Simulation summary

Crystal  Case  Method  Remark  Result
amorphous HfO2 with 6.7 OH per nm²  reaction [C2H5O]* + MoCl5 → Cl* + [C2H5O]MoCl4 at a full inhibitor layer of ethanol (bound by EtOH + OH* → C2H5O* + H2O; 5.9 per nm²), 1.19 nm² cell, gas at 10 Pa  transition-state theory on optB88-vdW//r²SCAN+rVV10  not checked against measurements; an unconfirmed saddle; one patch of a glass that a learned potential made; with estimated vibrations  log10(r_net / s⁻¹) per site at 250 °C, competing reactions neglected -5.9; log10(r_net / s⁻¹) per site at 400 °C, competing reactions neglected -5.0; log10(r_net / s⁻¹) per site at 550 °C, competing reactions neglected -4.4
clean Mo(110) surface  reaction SiMe2(nBu)(NMe2) → C8H20NSi* + H* (by C-H scission; SiMe2(nBu)(NMe2) = butyl(dimethylamino)dimethylsilane), 1.12 nm² periodic slab, gas held at 10 Pa  transition-state theory on optB88-vdW//r²SCAN+rVV10  r2SCAN+rVV10 missed its lab check on sticking probabilities; assumes that the H is carried off; crowded by its periodic images  log10(r_net / s⁻¹) per site at 150 °C, competing reactions neglected 4.3; log10(r_net / s⁻¹) per site at 250 °C, competing reactions neglected 4.3; log10(r_net / s⁻¹) per site at 350 °C, competing reactions neglected 4.2; log10(r_net / s⁻¹) per site at 450 °C, competing reactions neglected 4.0
amorphous Al2O3 with 7.2×10¹⁴ OH/cm²  reaction SiMe3(NMe2) → SiMe3* + NMe2* (SiMe3(NMe2) = (dimethylamino)trimethylsilane), 1.11 nm² periodic slab, gas held at 10 Pa  transition-state theory on rev-vdW-DF2//r²SCAN+rVV10  this method missed its lab check on sticking probabilities; one patch of a glass that a learned potential made; the product can fall back, so it assumes a further step that takes 1 s; the slab has a lower form; with estimated vibrations  log10(r_net / s⁻¹) per site at 150 °C, competing reactions neglected -18.1; log10(r_net / s⁻¹) per site at 250 °C, competing reactions neglected -17.7; log10(r_net / s⁻¹) per site at 350 °C, competing reactions neglected -17.4; log10(r_net / s⁻¹) per site at 450 °C, competing reactions neglected -17.2
amorphous SiO2 with 4.1×10¹⁴ OH/cm²  reaction O-[C3H9Si]* + HfCp2Me2 → O-Hf(C5H5)2Me* + [C3H9Si]Me (HfCp2Me2 = bis(cyclopentadienyl)dimethylhafnium) at a full inhibitor layer of (dimethylamino)trimethylsilane (bound by SiMe3(NMe2) + H* → SiC3H9* + C2H7N; 2.8 per nm²), 1.45 nm² periodic slab, gas held at 10 Pa  transition-state theory on r²SCAN+rVV10  not checked against measurements; a higher saddle may lie on the way; from a constrained structure, not a true saddle; one patch of a glass that a learned potential made; the slab has a lower form; with estimated vibrations  log10(r_net / s⁻¹) per site at 150 °C, competing reactions neglected -31.5; log10(r_net / s⁻¹) per site at 250 °C, competing reactions neglected -25.8; log10(r_net / s⁻¹) per site at 350 °C, competing reactions neglected -22.0
clean TiN (100) facet  reaction [C2H6N]* + RuCp2 → C5H5* + [C2H6N]Ru(C5H5) (RuCp2 = bis(cyclopentadienyl)ruthenium) at a full inhibitor layer of bis(dimethylamino)dimethylsilane (bound by SiMe2(NMe2)2 → SiC4H12N* + C2H6N*; 1.1 per nm²), 1.78 nm² periodic slab, gas held at 10 Pa  transition-state theory on r²SCAN+rVV10  not checked against measurements; a structure isn't fully relaxed; an upper limit; assumes that the by-product leaves freely; from a constrained structure, not a true saddle; its electronic state is in doubt; the final products' energy is unknown; with estimated vibrations  log10(r_net / s⁻¹) per site at 150 °C, competing reactions neglected -34.4; log10(r_net / s⁻¹) per site at 250 °C, competing reactions neglected -27.8; log10(r_net / s⁻¹) per site at 350 °C, competing reactions neglected -23.2
clean Cu(111) surface  reaction Ru(EtCp)2 → C14H17Ru* + H* (by C-H scission; Ru(EtCp)2 = bis(ethylcyclopentadienyl)ruthenium) at a full inhibitor layer of 1-hexyne (bound by BuCCH → C6H9* + ½ H2; 6.1 per nm²), 1.48 nm² periodic slab, gas held at 10 Pa  transition-state theory on r²SCAN+rVV10  not checked against measurements; a surface atom is drawn up, over an unknown barrier; from a constrained structure, not a true saddle; the final products' energy is unknown; with estimated vibrations  log10(r_net / s⁻¹) per site at 150 °C, competing reactions neglected -45.7; log10(r_net / s⁻¹) per site at 250 °C, competing reactions neglected -37.1; log10(r_net / s⁻¹) per site at 350 °C, competing reactions neglected -31.2
clean W(110) surface  reaction [C2H5O]* + HfCp(NMe2)3 → NMe2* + [C2H5O]Hf(C5H5)(NMe2)2 (HfCp(NMe2)3 = (cyclopentadienyl)tris(dimethylamido)hafnium) at a full inhibitor layer of ethanol (bound by EtOH → C2H5O* + ½ H2; 6.7 per nm²), 1.48 nm² periodic slab, gas held at 10 Pa  transition-state theory on r²SCAN+rVV10  not checked against measurements; an inhibitor lifts off the surface, over an unknown barrier; from a constrained structure, not a true saddle; the final products' energy is unknown; with estimated vibrations  log10(r_net / s⁻¹) per site at 150 °C, competing reactions neglected -52.9; log10(r_net / s⁻¹) per site at 250 °C, competing reactions neglected -44.2; log10(r_net / s⁻¹) per site at 350 °C, competing reactions neglected -38.2
amorphous Si3N4 with 4.3×10¹⁴ cm⁻² NH2 and 4.3×10¹⁴ cm⁻² NH  reaction [C11H19O2]* + Mo(CO)6 → [C11H19O2]Mo(CO)5* + CO at a full inhibitor layer of 2,2,6,6-tetramethyl-3,5-heptanedione (enol) (bound by Hthd + NH2* → C11H19O2* + NH3; 1.7 per nm²), 1.16 nm² periodic slab, gas held at 10 Pa  transition-state theory on optB88-vdW//r²SCAN+rVV10  not checked against measurements; its edge-sharing tetrahedra may be unusually reactive; one patch of a glass that a learned potential made; the slab has a lower form; with estimated vibrations  log10(r_net / s⁻¹) per site at 150 °C, competing reactions neglected -17.9; log10(r_net / s⁻¹) per site at 250 °C, competing reactions neglected -14.6; log10(r_net / s⁻¹) per site at 350 °C, competing reactions neglected -12.3
amorphous MoO3 with 4.1 OH/nm² (model of the native oxide on Mo)  reaction O-H* + HfCl4 → O-HfCl3* + HCl at a full inhibitor layer of 3-hexyne (bound by hexyne + H* → C6H11*; 2.7 per nm²), 1.46 nm² periodic slab, gas held at 10 Pa  transition-state theory on HSE06-D3(BJ)//r²SCAN+rVV10  not checked against measurements; from a constrained structure, not a true saddle; one patch of a glass that a learned potential made; the products lie above the transition state; with estimated vibrations  log10(r_net / s⁻¹) per site at 150 °C, competing reactions neglected -3.3; log10(r_net / s⁻¹) per site at 250 °C, competing reactions neglected -2.2; log10(r_net / s⁻¹) per site at 350 °C, competing reactions neglected -1.4
Cu2O(100) with a bridging OH density of 5.6 nm⁻², as a model of the native oxide on Cu  reaction [C6H6N]* + HfCl4 → Cl* + [C6H6N]HfCl3 at a full inhibitor layer of aniline (bound by aniline + OH* → C6H6N* + H2O; 4.2 per nm²), less one molecule per cell,, 1.43 nm² periodic slab, gas held at 10 Pa  transition-state theory on HSE06-D3(BJ)//r²SCAN+rVV10  not checked against measurements; a surface atom is drawn up, over an unknown barrier; from a constrained structure, not a true saddle; the products lie above the transition state; with estimated vibrations  log10(r_net / s⁻¹) per site at 150 °C, competing reactions neglected -3.2; log10(r_net / s⁻¹) per site at 250 °C, competing reactions neglected 0.9; log10(r_net / s⁻¹) per site at 350 °C, competing reactions neglected 2.1
clean Ru(0001) surface  reaction HfCp(NMe2)3 → Hf(C5H5)(NMe2)2* + NMe2* (HfCp(NMe2)3 = (cyclopentadienyl)tris(dimethylamido)hafnium) at a full inhibitor layer of N,N-dimethylaniline (bound by PhNMe2 → C8H10N* + ½ H2; 1.9 per nm²), 1.57 nm² periodic slab, gas held at 10 Pa  transition-state theory on r²SCAN+rVV10  not checked against measurements; from a constrained structure, not a true saddle; the final products' energy is unknown; the inhibitors move aside, over an unknown barrier; with estimated vibrations  log10(r_net / s⁻¹) per site at 150 °C, competing reactions neglected -31.7; log10(r_net / s⁻¹) per site at 250 °C, competing reactions neglected -27.0; log10(r_net / s⁻¹) per site at 350 °C, competing reactions neglected -23.7
amorphous Ta2O5 with 4.7×10¹⁴ OH/cm²  reaction O-H* + HfCl4 → O-HfCl3* + HCl at a full inhibitor layer of butanethiol (bound by BuSH + OH* → C4H9S* + H2O; 3.1 per nm²), less one molecule per cell,, 1.27 nm² periodic slab, gas held at 10 Pa  transition-state theory on rev-vdW-DF2//r²SCAN+rVV10  not checked against measurements; an unconfirmed saddle; one patch of a glass that a learned potential made; the separated products may be too high; the slab has a lower form; with estimated vibrations  log10(r_net / s⁻¹) per site at 150 °C, competing reactions neglected 4.0; log10(r_net / s⁻¹) per site at 250 °C, competing reactions neglected 4.1; log10(r_net / s⁻¹) per site at 350 °C, competing reactions neglected 4.1
H-covered Co(0001) (1 ML, fcc sites)  reaction SiMe3(NMe2) → SiMe3* + NMe2* (with further changes of bonds; SiMe3(NMe2) = (dimethylamino)trimethylsilane), 0.84 nm² periodic slab, gas held at 10 Pa  transition-state theory on r²SCAN+rVV10  this method missed its lab check on sticking probabilities; a product has no bond to the surface, and might desorb; another reaction may be faster; other bonds change too; the product can fall back, so it assumes a further step that takes 1 s; with estimated vibrations  log10(r_net / s⁻¹) per site at 150 °C, competing reactions neglected -27.1; log10(r_net / s⁻¹) per site at 250 °C, competing reactions neglected -24.4; log10(r_net / s⁻¹) per site at 350 °C, competing reactions neglected -22.6; log10(r_net / s⁻¹) per site at 450 °C, competing reactions neglected -21.2
amorphous TiO2 with 4.1 OH per nm²  reaction O-H* + HfI4 → O-HfI3* + HI, 1.46 nm² cell, gas at 10 Pa  transition-state theory on rev-vdW-DF2//r²SCAN+rVV10  this method missed its lab check on sticking probabilities; one patch of a glass that a learned potential made  log10(r_net / s⁻¹) per site at 150 °C, competing reactions neglected 4.0; log10(r_net / s⁻¹) per site at 250 °C, competing reactions neglected 3.9; log10(r_net / s⁻¹) per site at 350 °C, competing reactions neglected 3.9; log10(r_net / s⁻¹) per site at 450 °C, competing reactions neglected 3.9